Computed values

Calculations on Nb6NiAs2 (space group P-62m) with r²SCAN yield a resistivity–mean free path product along the worst axis of 19.4 ×10⁻¹⁶ Ω m².
Calculations on Sn$_{2}$Ta (space group Fddd) with r²SCAN yield a resistivity–mean free path product along the worst axis of 24.4 ×10⁻¹⁶ Ω m².